Computed values

Crystal	Space group	Theory	Spacing between the uppermost valence band and the next one of like spin [eV]	Absolute energy difference between the majority- and minority-spin VBMs [eV]
monoclinic Nd2CeCs3S6	C2/m	r2SCAN+rVV10	1.96	1.94